DFT results

LiBeZrAu in F-43m, #216 by SCAN+rVV10 => direction-averaged hole mass mh (harmonic mean) 1.117 m_e
SnGe5 in Imm2, #44 by HSE06 hybrid DFT => ΔHf 0.03 eV per atom
In3Ga3P4As2 in P3m1, #156 by HSE06 hybrid DFT => conduction-band effective mass 0.20 m_e
LiGeAs in R-3m, #166, keeping the LiSnAs lattice by r2SCAN+rVV10 (remark: without LO-TO splitting) => ω_max(Γ) 290 cm^-1
Ba2Mg2Te3Se in Pm, #6 by DFT-LDA => ΔHf -1.39 eV per atom
Sn5Si2C in P3m1, #156, pressurized to 4 GPa by HSE06 hybrid DFT => volume per atom 24.5 Å^3/atom
Sn6STe5 in P-3m1, -1.5% biaxial strain in the (10-10) plane by PET-OMat-S (machine-learned potential) => volume per atom 31.0 Å^3/atom
CoAl4 in R-3m, #166 by HSE06 hybrid DFT => magnetic moment 0.29 μ_B/atom
AgGaP2Se4S2 in C2 by DFT-LDA => volume per atom 21.3 Å^3/atom
TiMoPtAl3 in Amm2 by HSE06 hybrid DFT (remark: without LO-TO splitting) => ω_max(Γ) 373 cm^-1
AlCl3 in R-3, #148, pressurized to 3 GPa by r2SCAN+D3(BJ) (remark: without LO-TO splitting) => ω_max(Γ) 459 cm^-1
Zr2TiSSe5 in Cm, #8, pressurized to 0.5 GPa by vdW-DF-cx => electronic DOS in a window of about ±0.2 eV centered on the Fermi energy 0.126 states/eV per atom